Computed values

SnS2 (space group P21) by PBEsol -> min. optical phonon freq. at Γ (imag. as negative) 32.19 cm^-1
Sb4Se4I3Cl (space group Cm) by PET-OMat-S+D3(BJ) (machine-learned potential) (remark: without LO-TO splitting) -> ω_max(Γ) 209 cm^-1
GeBi2Se4 (space group R-3m) by LDA (remark: doubtful: the gap is so narrow that the bands may be crossed or inverted) -> calculated E_gap 0.10 eV
InAl3Bi4 (space group P3m1) by PBEsol -> C44 15.85 GPa, ν (Hill average) 0.298, longitudinal sound speed in the polycrystalline material 3.230 km/s, transverse sound velocity v_t of the polycrystalline aggregate 1.732 km/s, Debye characteristic temperature from elastic data 178.8 K
SnBiSbTe4 (space group R3m) by r²SCAN+rVV10 -> orientationally averaged effective hole mass (harmonic average) 0.119 mₑ
Cu2Ca3O5 (space group Immm) by r²SCAN -> unit cell dimension a 3.215 angstrom, length of lattice vector b 3.800 angstrom, c lattice constant 19.79 angstrom, mass density 4.497 g/cm^3, average distance from each atom to its closest neighbor 2.051 angstrom, average distance from Cu to its 4 nearest neighbors 1.916 angstrom
TiSi3C4 (space group P3m1), [1-100] axis strained by +2.4%, remaining dimensions unchanged by PBEsol -> ΔE vs. the undeformed cell 7.739 meV per atom, stress along the uniaxial loading direction (positive for tension) 9.494 GPa
In4Sb3As (space group P3m1) by PBEsol -> average volume per atom 33.0 Å³/atom
Cu3LaSi (space group P4mm) by HSE06 -> average DOS within approximately ±0.2 eV of the Fermi level 0.517 states/eV per atom
Cd2Ir (space group Fm-3m) by N12 -> E_f 0.39 eV atom⁻¹
fluorite-type HgF2 by HSE06+D3(BJ) -> calculated E_gap 2.86 eV
Ba2LuAsO6 (space group Fm-3m) by r²SCAN -> E_f -2.88 eV atom⁻¹
GaAl2N3 (space group P63mc), +0.5% biaxial strain in the (0001) plane by r²SCAN -> average volume per atom 10.8 Å³/atom
NbLa2AsO8 (space group I-4m2) by HSE06 -> average volume per atom 15.7 Å³/atom
K2CdSiSe4 (space group I-4) by r²SCAN-L -> calculated minimum direct band gap 2.340 eV
MoWTaN3 (space group R3) by r²SCAN (remark: without LO-TO splitting) -> ω_max(Γ) 558 cm^-1
Ga2Ru (space group Fddd), +1.5% (001) biaxial strain by SCAN+rVV10 -> calculated E_gap 0.43 eV; vs measured: unstrained Ga2Ru (Fddd): band gap 0.42 eV (thermal gap)
SrMg2As2 (space group P-3m1) by GW (G0W0@PBEsol) -> calculated minimum direct band gap 2.353 eV
CuAuLaCa (space group Amm2) by r²SCAN -> min. optical phonon freq. at Γ (imag. as negative) 79.22 cm^-1
NiAs-type AlP by HSE12s -> average DOS within approximately ±0.2 eV of the Fermi level 0.102 states/eV per atom
Ni3N (space group P-6m2) by PBEsol+SOC -> net magnetic moment μ 0.14 μB per atom
ScBS3 (space group C2/m) by r²SCAN -> min. optical phonon freq. at Γ (imag. as negative) 124.0 cm^-1, direction-averaged optical dielectric constant 8.348, zero-frequency electronic refractive index (directional average) 2.889
WCoAl5 (space group P4/mmm) by PBEsol -> average volume per atom 14.7 Å³/atom
Y2CBr2 (space group R-3m) by DD-RSH-CAM -> calculated minimum direct band gap 1.939 eV